DFT results

GLLB-SC predicts that yttrium scandium gallium nitride (YScGaN3) in P3m1, #156 has a conduction-band effective mass of 0.42 m0. PBEsol+D3 predicts that Bi2Na2S3Te in Cm, #8 (+1.6% strain along [100], no Poisson relaxation) has a conduction-band effective mass of 0.21 m0. PBEsol gives lithium lanthanum molybdenum oxide (LiLaMo2O8) in I-4, #82 (under an applied pressure of 4 GPa) (remark: doubtful) a conduction-band effective mass of 4.49 m0. LAK gives scandium aluminum indium oxide (Sc2Al3In3O12) in R3, #146 a conduction-band effective mass of 0.38 m0. PBEsol predicts that Cd3S2Se in Cm, #8 (-1.5% (100) biaxial strain) has a conduction-band effective mass of 0.09 m0. GLLB-SC predicts that Ge2Y2Te5 in P-3m1, #164 (uniaxial [1-100] strain of -1%) has a conduction-band effective mass of 0.46 m0. PBE+D3 gives Zn2Ge2AsP3 in C2, #5 (under an applied pressure of 3 GPa) (remark: doubtful) a conduction-band effective mass of 0.37 m0. r2SCAN gives K2SeOF4 in Cmcm, #63 a conduction-band effective mass of 2.54 m0. r2SCAN gives Ga2Al3P5 in R3m a conduction-band effective mass of 0.35 m0. PBEsol+D3 gives ordered Sn0.5Si0.5O2 in P2, #3 (uniaxial [010] strain of +2%) a conduction-band effective mass of 0.47 m0. PBEsol gives Rb2KInF6 in Fm-3m (+3.6% biaxial strain in the (001) plane) a conduction-band effective mass of 0.55 m0. AM05 predicts that magnesium telluride (MgTe) in Fm-3m, #225 has a conduction-band effective mass of 0.21 m0. PBE predicts that potassium sodium magnesium arsenide (KNaMg2As2) in P4mm, #99 (-1.5% (100) biaxial strain) has a conduction-band effective mass of 0.13 m0. PBE gives ordered Hf0.25Zr0.75S2 in Pmm2, #25 a conduction-band effective mass of 0.19 m0. PBE gives tantalum niobium vanadium oxide (Ta2NbVO10) in Pm, #6 (-1% (100) biaxial strain) a conduction-band effective mass of 2.09 m0. LDA gives PbMg2I6 in R3m a conduction-band effective mass of 0.49 m0.